Calculations on an O atom (bonded to 1 In, 1 Ga and 1 Zn; to 2 In, 1 Ga and 1 Zn without the defect; 3.76 Å from the defect) at an O vacancy (charge 0; the missing O was bonded to 3 In and 1 Ga; nearest metals In at 2.0 Å, Ga at 2.0 Å, In at 2.2 Å, In at 2.5 Å and Zn at 3.5 Å) in low-density amorphous InGaZnO4 (4.75 g/cm³) with r2SCAN (remark: not checked against measurements; a learned potential made the glass; with the core hole its sign may differ) yield an initial-state chemical shift of the O 1s binding energy from its mean in the defect-free film of -0.19 eV and an O 1s binding energy shift in the initial-state approximation, relative to the same atom without the defect of 0.00 eV.